rhombohedral PaTlCl$_{6}$ in R$\bar{3}$
functional: r2SCAN+rVV10 shifted to the HSE06 gap
RI at 589 nm (polarization ⊥ c): 1.93
c-axis refractive index at 589 nm: 1.92

orthorhombic Ni$_{3}$Co in Pmmn
functional: r²SCAN
logarithmic volume derivative of the magnetic moment: 0.63
modulus of hydrostatic compression: 220 GPa

NaVSe2F2 in P21
functional: r²SCAN
absolute value of eQV_zz/h at the vanadium nucleus: 2.95 MHz
highest nuclear quadrupole resonance frequency of vanadium: 0.582 MHz

trigonal Zn$_{2}$Ag$_{2}$SrBa in P$\bar{3}$m1
functional: r²SCAN
hyperbolic bandwidth: 0.00 eV
mean imaginary part of the interband dielectric function from 800 to 2500 nm: 31

Sr6CaMg5 in Cmmm
functional: r²SCAN
hyperbolic bandwidth: 0.00 eV
mean imaginary part of the interband dielectric function from 800 to 2500 nm: 25

trigonal Pt$_{2}$MgSrGe$_{2}$ in P$\bar{3}$m1
functional: r²SCAN
average partial charge on strontium by Bader partitioning: 1.45 e
average partial charge on magnesium by Bader partitioning: 1.64 e
average partial charge on platinum by Bader partitioning: -1.49 e
average partial charge on germanium by Bader partitioning: -0.06 e

orthorhombic IrFe$_{3}$Hf$_{4}$ in Pmmm
functional: r²SCAN
Drude plasma frequency: 3.63 eV
square root of the mean-square Fermi velocity: 4.35 ×10⁵ m/s
ρλ: 17.2 ×10⁻¹⁶ Ω m²
plasma frequency along the direction where it is lowest: 3.21 eV
plasma frequency along the direction where it is highest: 4.29 eV
resistivity × MFP along the best axis: 12.3 ×10⁻¹⁶ Ω m²

hexagonal AlCuMg$_{14}$ in P$\bar{6}$m2
functional: r²SCAN
elastic modulus c$_{11}$: 79.7 GPa
elastic modulus c$_{12}$: 30.2 GPa
elastic modulus c$_{13}$: 22.9 GPa
elastic modulus c$_{33}$: 87.6 GPa
elastic modulus c$_{44}$: 22.8 GPa

monoclinic Ag$_{5}$LaRa$_{2}$S$_{6}$ in C2/m
functional: r2SCAN+rVV10
theoretical E$_{g}$^dir (with SOC): 1.79 eV

hexagonal Al$_{6}$Pd$_{4}$Sr in P$\bar{6}$m2
functional: r²SCAN
L*: 85
CIELAB a* (+ red, − green): -1
b* value: 11
CIELAB chroma C*: 11

orthorhombic Na2CoGeO4 in #31
functional: r2SCAN+U
modulus of elasticity in shear: 16.1 GPa
modulus of elasticity: 45.2 GPa
Poisson's ratio (μ): 0.41
crystal density: 3.77 g/cm^3
modulus of hydrostatic compression: 79.1 GPa
A^U: 16

monoclinic C14H6AgN7O3 in Cm, #8
functional: r2SCAN+rVV10
silver electric field gradient (V$_{zz}$): -5.82 ×10²¹ V/m²
η of the EFG at Ag: 0.46

tetragonal Al$_{2}$CuRu in P4/mmm
functional: r²SCAN
ruthenium 4d occupation number per atom: 7.7
centre of gravity of the occupied Ru 4d states with respect to the Fermi energy: -2.66 eV
copper 3d occupation number per atom: 9.7
centre of gravity of the occupied Cu 3d states with respect to the Fermi energy: -3.95 eV
aluminum 3p occupation number per atom: 2.2
centre of gravity of the occupied Al 3p states with respect to the Fermi energy: -4.28 eV

triclinic C$_{26}$H$_{24}$N$_{2}$O$_{4}$ in P$\bar{1}$
functional: r2SCAN+rVV10 shifted to the HSE06 gap
n (λ = 589 nm, E at 43° to c): 1.52
index of refraction at 589 nm along a principal axis tilted 10° from a: 1.92
real part of the refractive index at 589 nm with the electric field 33° off the b axis: 1.99

orthorhombic Ga$_{2}$InLa$_{8}$ in Immm
functional: r²SCAN
ε$_{2}$ at 0.5 eV excluding the intraband (Drude) term: 91
ε$_{2}$ at 0.75 eV excluding the intraband (Drude) term: 59
ε$_{2}$ at 1 eV excluding the intraband (Drude) term: 45
ε$_{2}$ at 1.25 eV excluding the intraband (Drude) term: 40
ε$_{2}$ at 1.5 eV excluding the intraband (Drude) term: 37
ε$_{2}$ at 2 eV excluding the intraband (Drude) term: 24

monoclinic C$_{8}$H$_{7}$BrN$_{2}$ in P2$_{1}$/c
functional: r2SCAN+rVV10 shifted to the HSE06 gap
refractive index in the long-wavelength limit: 1.85
optical permittivity ε$_{opt}$: 3.43
refractive index n (λ = 589 nm): 1.92
long-wavelength birefringence: 0.337
birefringence at 589 nm: 0.398
ν$_{d}$: 16

monoclinic C$_{3}$H$_{8}$BrNPd in P2$_{1}$/c
functional: r2SCAN + spin-orbit coupling
spin splitting of the valence band: 0.00 meV
spin-splitting parameter α of the valence band: 0.00 eV Å
conduction-band spin splitting: 0.00 meV
conduction-band spin-splitting coefficient α: 0.00 eV Å

monoclinic TiFeTe$_{3}$ in P2$_{1}$/m
functional: r²SCAN
T$_{CW}$: -269 K

triclinic C$_{8}$H$_{11}$NO$_{7}$ in P$\bar{1}$
functional: r2SCAN+rVV10
average volume of carbon atoms by Bader partitioning: 7.8 Å^3
average volume of hydrogen atoms by Bader partitioning: 2.7 Å^3
average volume of oxygen atoms by Bader partitioning: 16.3 Å^3
average volume of nitrogen atoms by Bader partitioning: 15.0 Å^3

tetragonal La$_{5}$Ge$_{2}$Si in I4/mcm
functional: r²SCAN
mean atomic volume: 28.8 A^3/atom

Rb3Zr2P5S18 in Cc
functional: r2SCAN+rVV10
formation energy: -0.92 eV atom⁻¹

monoclinic V$_{3}$NiZn$_{2}$O$_{8}$ in C2
functional: r2SCAN+U
modulus of elasticity in shear: 59.9 GPa
modulus of elasticity: 162 GPa
Poisson's ratio (μ): 0.35
crystal density: 5.33 g/cm^3
modulus of hydrostatic compression: 185 GPa
A^U: 0.57

sodalite-type Al$_{6}$Sr$_{4}$O$_{12}$Se
functional: r²SCAN
nearest-neighbour Al–O distance: 1.75 Å
nearest-neighbour Sr–O distance: 2.48 Å
nearest-neighbour Sr–Se distance: 3.10 Å

orthorhombic Pt$_{2}$MgAgO$_{6}$ in Cmmm
functional: r²SCAN
average volume of silver atoms by Bader partitioning: 16.0 Å^3
average volume of magnesium atoms by Bader partitioning: 5.2 Å^3
average volume of platinum atoms by Bader partitioning: 13.4 Å^3
average volume of oxygen atoms by Bader partitioning: 11.2 Å^3

Sc3Fe4P4 in Immm
functional: r²SCAN
average partial charge on scandium by Bader partitioning: 1.57 e
average partial charge on iron by Bader partitioning: 0.23 e
average partial charge on phosphorus by Bader partitioning: -1.41 e

tetragonal Be$_{2}$La$_{2}$SiO$_{7}$ in P$\bar{4}$2$_{1}$m
functional: r²SCAN
hole effective mass in the ab plane: 2.9 mₑ
hole mass parallel to the c-axis: 2.6 mₑ

orthorhombic TiLaSrO$_{4}$ in Aem2
functional: r2SCAN+U
oxygen 2p occupation number per atom: 5.0
centroid of the occupied O 2p PDOS (E$_{VBM}$ = 0): -4.89 eV

orthorhombic Al$_{5}$PtIrLa in Imm2
functional: r²SCAN
ε$_{2}$ at 3 eV excluding the intraband (Drude) term: 12
ε$_{2}$ at 5 eV excluding the intraband (Drude) term: 8.4

trigonal UFr$_{2}$Cl$_{6}$ in P$\bar{3}$m1
functional: r2SCAN+U
average volume of francium atoms by Bader partitioning: 43.4 Å^3
average volume of uranium atoms by Bader partitioning: 18.9 Å^3
average volume of chlorine atoms by Bader partitioning: 34.3 Å^3

tetragonal ZnRhZr$_{2}$ in P4/mmm
functional: r²SCAN
bulk resistivity times mean free path along the axis where the product is largest: 12.5 ×10⁻¹⁶ Ω m²

triclinic Ta$_{3}$Ti$_{4}$Al$_{3}$Ca$_{10}$Si$_{10}$O$_{50}$ in P$\bar{1}$
functional: r²SCAN
effective hole mass along a direction 8 degrees from the crystallographic b axis: 3.1 mₑ
hole effective mass m$_{h}$* at 13° from the (100) normal: 15 mₑ

monoclinic Zn$_{2}$AgBa$_{2}$ in C2/m
functional: r²SCAN
hyperbolic bandwidth: 0.00 eV
mean imaginary part of the interband dielectric function from 800 to 2500 nm: 39